P42/nmc-phase Hf₀.₅Zr₀.₅O₂ whose cation sites are 6.25% La and whose O sites are 1.56% vacant, the vacancies compensating the dopant (fully relaxed, single Hf₁₅Zr₁₅La₂O₆₃ SQS) was studied in DFT-PBEsol (remark: the same calculation in r2SCAN+rVV10 missed its lab check; the tetragonal cell is distorted, and is tetragonal only on average), where its total energy difference with respect to the polar Pca2_1 polymorph equals 14.4 meV per formula unit.

Within DD-r²SCAN, Ta in an interstitial position in diamond cubic Si (Fd3̄m) (spin magnetic moments of 2 and 1 μB in charge states +1 and 0, respectively) (remark: the spin is unsure; such values missed their lab check) is found to have a vertical emission energy for radiative capture of an electron by the defect in charge state +1 of 0.48 eV, an E_abs for electron photoemission to the conduction band from q = 0 (vertical) of 0.64 eV, an Eem for hole capture at q = 0 (vertical, if radiative) of 0.51 eV and an E_opt (vertical), hole photoionization to the valence band from charge +1 of 0.67 eV.